Calculated properties

Q: What does transition-state theory on rev-vdW-DF2//r2SCAN+rVV10 (no better than guessing on published processes) give for the initial uptake of tetrakis(tert-butoxo)hafnium with no inhibitor on bare Cu(111) versus amorphous Si3N4 with 4.3 F and 4.3 NH per nm² (precursor at 10 Pa) (remark: this method missed its lab check on sticking probabilities; first steps on ideal surfaces, not a film's selectivity; one patch of a glass that a learned potential made; the slab has a lower form; this approach missed its lab check on selectivity)?
A: The common logarithm of the uptake-rate ratio Cu(111)/fluorinated Si3N4 at 150 °C is 0.5.